When Zr3Ti3Sn2Si (P-62m) is calculated with DFT (LDA), the formation energy is -0.7 eV/atom.
When AlAuMg (Cmcm) is calculated with DFT (LDA) (remark: doubtful: it includes the strain energy of another functional's geometry), the formation energy is -0.5 eV/atom.
We ran DFT-PBEsol on V₃HfCo₄ (Im3̄m) and found that its formation energy is -0.1 eV/atom.
When V₂CSi (Pmn2₁) is calculated with MACE-MPA-0 (machine-learned potential), the formation energy is -0.3 eV/atom.
When KRbAgRhF6 (F-43m) is calculated with DFT-PBEsol, the formation energy is -2.0 eV/atom.
We ran r2SCAN+D3(BJ)-ATM on ordered CdS₀.₅Se₀.₂₅Te₀.₂₅ (P4̄m2) and found that its formation energy is -0.7 eV/atom.
When SnCu₃Ca₂ (R3̄m) is calculated with SevenNet-l3i5 (machine-learned potential), the formation energy is -0.2 eV/atom.
We ran BLYP on Heusler InPd₂Y and found that its formation energy is -0.8 eV/atom.